Calculations on the (100) facet of Pt2GeSn (Pmmn, #59) (11.9 Å thick layer) with HSE yield a theoretical band gap of 0.00 eV. Calculations on the (100) facet of Ir4Ni (I4/m, #87) (6.0 Å thick layer) with GGA-PBEsol yield a theoretical band gap of 0.00 eV. With r²SCAN, we obtain for a film, in (111) orientation, of CoPt3 (thickness of about 11 Å, with substitution of the outermost Co by Zn) a theoretical band gap of 0.00 eV. Calculations on the (001) facet of Ca8PtIn2 (C2/m, #12) (6.7 Å thick layer) with HSE yield a theoretical band gap of 0.00 eV. With HSE06+D3, we obtain for arsenic(III) selenide (P-3m1, #164) a theoretical band gap of 0.93 eV. In the lab, As2Se3 (amorphous) shows an optical gap of 1.76 eV (Tauc plot). Calculations on the (110) surface of Co4PtNi4 (I4/mmm) (10.6 Å film) with GGA-PBEsol yield a theoretical band gap of 0.00 eV. With HSE, we obtain for Ge3C2 (Imm2) a theoretical band gap of 0.00 eV. Calculations on the (10-10) facet of Ti6AuAs2 (P-62m, #189) (6.1 Å thick layer) with HSE yield a theoretical band gap of 0.00 eV. Calculations on Sr3STeSe (P2/m, #10) with DD-r2SCANH yield a theoretical band gap of 3.25 eV. With LDA, we obtain for Pu2Pd2In (P4/mbm) (remark: not the ground state) a theoretical band gap of 0.00 eV. Calculations on the (110) surface of Ta3Nb2W5 (P2/m) (9.5 Å film) with HSE yield a theoretical band gap of 0.00 eV. With HSE, we obtain for the (100) facet of Rh3Cu7 (C2/m, #12) (12.9 Å thick layer) a theoretical band gap of 0.00 eV.